Compound, Symmetry, Method, Remark, Magnetic moment [μB/atom]
YRh3, "P6_3/mmc, no. 194", DFT-r2SCAN, -, 0.00
Cu2BeGeS4, I-4, DFT-r2SCAN, -, 0.00
Li2Mg3Cl8, "C2/m, no. 12", r2SCAN+rVV10, -, 0.00
Na3Ba7Pt2, Cmmm, DFT-r2SCAN, -, 0.00
NpTaO4, "P2/c, no. 13", DFT-r2SCAN, -, 0.00
Gd3YTa12O36, "Cm, no. 8", DFT-r2SCAN, the magnetic order is undecided, 0.13
Ni5Rh4, I4/mmm, DFT-r2SCAN, -, 0.91
CuW7(P2O7)8, "P-1, no. 2", r2SCAN+U, the magnetic order is undecided, 0.09
SrPt4P6, C2/c, DFT-r2SCAN, -, 0.00
Ti4V3, "P2_1/m, no. 11", DFT-r2SCAN, -, 0.00
potassium tetraperoxoniobate, "I-42m, no. 121", DFT-HSE06, -, 0.00
Sc2Ni6Si, "C2/m, no. 12", DFT-r2SCAN, -, 0.00
chalcopyrite AGSe, "I-42d, no. 122", r2SCAN+rVV10, -, 0.00
TbPdSn, P-62m, DFT-r2SCAN, 4f moments left out, 0.00
Ti2CuSi2, P4/mbm, DFT-r2SCAN, -, 0.00
CdSnBiSb, "R3m, no. 160", r2SCAN+rVV10, -, 0.00
Cs2NaTbCl6, Fm-3m, r2SCAN+rVV10, 4f moments left out, 0.00
Co3Al2B2, "Cmmm, no. 65", DFT-PBEsol, -, 0.00
Fe17O18, P-1, r2SCAN+U, -, 0.00
HfNb3C4, "R-3m, no. 166", DFT-r2SCAN, -, 0.00
Ba2HfS4, "I4/mmm, no. 139", r2SCANh, -, 0.00
DyBiSe3, "R3m, no. 160", r2SCAN+rVV10, 4f moments left out, 0.00
HfNbO4, I41md, r2SCAN+rVV10, -, 0.00
Cu8As, "Cmcm, no. 63", DFT-r2SCAN, -, 0.00
La2ZnAs4, "I-4m2, no. 119", r2SCAN+rVV10, -, 0.00
Mg2Pd3Sb, "P-3m1, no. 164", DFT-r2SCAN, -, 0.00
KBa7W8O32, "I-4, no. 82", DFT-r2SCAN, the magnetic order is undecided, 0.02
GeNb2O6, "C2/c, no. 15", DFT-r2SCAN, -, 0.00
SmGa2, "P6/mmm, no. 191", DFT-PBEsol, 4f moments left out, 0.00
Y3RuCu2, "P-3m1, no. 164", DFT-r2SCAN, -, 0.00
Dy2CoSi2, "C2/m, no. 12", DFT-r2SCAN, 4f moments left out; the magnetic order is undecided, 0.04
Ca3Al8RhO16, "Cm, no. 8", DFT-r2SCAN, the magnetic order is undecided, 0.11